{"compound": "Pu2TeCl2", "space_group": "R-3m", "method": "r2SCAN+rVV10", "largest spin moment within a sphere [μB]": 5.24}
{"compound": "Nb-Fe-Rh-Ir compound NbFeRhIr", "space_group": "I-4m2", "method": "r2SCAN meta-GGA", "largest spin moment within a sphere [μB]": 3.06}
{"compound": "V-Cr-Mn compound VCrMn", "space_group": "I4mm", "method": "r2SCAN meta-GGA", "largest spin moment within a sphere [μB]": 3.07}
{"compound": "V2NiTe2O10", "space_group": "P-1", "method": "r2SCAN+U", "largest spin moment within a sphere [μB]": 1.69}
{"compound": "manganese vanadium sulfide MnV3S6", "space_group": "P6_322", "method": "r2SCAN meta-GGA", "largest spin moment within a sphere [μB]": 4.11, "best other order less best altermagnet [meV per magnetic atom]": -16}
{"compound": "strontium iron germanide SrFeGe2", "space_group": "P2_1/m", "method": "r2SCAN meta-GGA", "largest spin moment within a sphere [μB]": 2.65}
{"compound": "iron vanadium telluride FeVTe4", "space_group": "C2/m", "method": "r2SCAN+rVV10", "largest spin moment within a sphere [μB]": 2.53}
{"compound": "RaMnO2", "space_group": "P3121", "method": "r2SCAN+U", "largest spin moment within a sphere [μB]": 3.82}